Calculated properties

At the r2SCAN+rVV10 level, CrSiS3 (space group R-3) shows a volume per atom of 18.9 Å³/atom.